Computed values

Task: estimate the PBEsol ΔSCF on r2SCAN+rVV10 geometries result for a surface Mo atom (bonded to 10 Mo, and to O of the adsorbate; 0.2 Å above the adsorbate-free surface's top heavy atom; one of 2 alike) beside intact adsorbed Mo(CO)6 on pristine molybdenum (110) substrate (surface coverage 0.89 nm⁻²) (remark: its lab check passed, but had no case like this; partly dissociated, with a bond stretched by over 18%).
Answer: Mo 3d5/2 BE (vs. E_F, one-point calibration to experiment) 227.80 eV and XPS chemical shift of Mo 3d5/2 from the substrate component -0.10 eV